PBEsol run on Ti3Mo5 [Amm2] finished: cell volume per atom = 15.4 Å³ per atom
GFN1-xTB (tight binding) run on Ga4NP2As [Cm] finished: cell volume per atom = 20.2 Å³ per atom